{"compound": "CuLaGe2 (1 1 1)", "space_group": "Cmcm", "method": "r2SCAN meta-GGA", "vacuum work function [eV]": 3.46}
{"compound": "ZrMg2Ca2N4", "space_group": "R-3m", "method": "DFT (PBEsol)", "mean atomic volume [A^3/atom]": 12.9}
{"compound": "thallium tetrathiophosphate", "space_group": "I-43m", "method": "HSE06 hybrid DFT", "ΔEf [eV atom⁻¹]": -0.43}
{"compound": "Ca3Pd", "space_group": "Cmcm", "method": "r2SCAN meta-GGA", "magnetization M [μB/atom]": 0.00}
{"compound": "barium tetrafluorostannate", "space_group": "P4/nmm", "method": "r2SCAN+rVV10", "ε(0)": 24.6}
{"compound": "Pb2InTaO6", "space_group": "R3", "method": "r2SCAN meta-GGA", "electronic dielectric permittivity εel (r2SCAN meta-GGA)": 5.58}
{"compound": "YCuSn", "space_group": "P63mc", "method": "r2SCAN meta-GGA", "magnetization M [μB/atom]": 0.00}
{"compound": "CaMgTi2O6", "space_group": "R3", "method": "r2SCAN meta-GGA", "ε(0)": 26.2}
{"compound": "Sn2Bi2Te5", "space_group": "P-3m1", "method": "r2SCAN+rVV10", "ΔEf [eV atom⁻¹]": -0.28}
{"compound": "ilmenite-type ZnGeO3", "space_group": "R-3", "method": "r2SCAN meta-GGA", "Fröhlich coupling constant for electrons": 1.28, "Eb of the large electron polaron [meV]": 92.5, "hole Fröhlich coupling constant α": 4.25, "large hole polaron binding energy [meV]": 326.9, "optical dielectric constant entering the Fröhlich polaron model": 4.01, "static dielectric constant used in the polaron calculation": 14.1}
{"compound": "MoNbC2", "space_group": "P63/mmc", "method": "r2SCAN meta-GGA", "crystallographic density Dx [g/cm^3]": 8.23, "ΔE vs. competing phases [meV per atom]": 112, "energy of cohesion [eV atom⁻¹]": 7.11, "total DOS at the Fermi energy [per eV per atom]": 0.54}
{"compound": "Li2Al", "space_group": "Cmcm", "method": "r2SCAN+rVV10", "calculated band gap [eV]": 0.00}